HSE06 ΔSCF on r²SCAN+rVV10 geometries run on (0001)-oriented wurtzite-phase ZnO, surface-hydroxylated to 5.6 bridging OH groups/nm², surface Zn atom (bonded to 3 O, and to Cl of the adsorbate; 1.3 Å below the adsorbate-free surface's top heavy atom; one of 2 alike) beside reacted TaCl5 (split into Cl4Ta (on O and Zn) and Cl (on Zn)), coverage 0.92 per nm² (remark: its lab check passed, but had no case like this; the slab has an unscreened polarization field; the slab's own field lowers the top's lines by roughly 0.2 eV against the substrate's; its calibration, in a metal, may not carry over; other products may be lower) finished: core-level Zn 2p3/2 binding energy (from the vacuum level of the adsorbate-free surface, calibrated to one measured line) = 1024.37 eV